Calculated properties

Within PBEsol + Landauer transport, asymmetric Σ33 CSL boundary in bcc Mo with interstitial O, planes ($\bar{2}$ $\bar{1}$3 5)/($\bar{3}$ $\bar{3}$ 2), misorientation 33.6° (site ranked 28 of 90 by stability with a machine-learned interatomic potential (1 = most stable), 0.72 solute atoms/nm²) (remark: the same calculation in r2SCAN missed its lab check on pure metals' clean boundaries) is found to have a ΔRA relative to the clean boundary of 0.031 fΩ m², a specific resistance (resistance × area) of 0.844 fΩ m², a mean reflection coefficient for electrons arriving from the ($\bar{2}$ $\bar{1}$3 5) grain of 51.8 %, a mean reflection coefficient for electrons arriving from the ($\bar{3}$ $\bar{3}$ 2) grain of 51.0 % and a specific Landauer conductance (per unit area) of 0.6092 ×10¹⁵ S/m².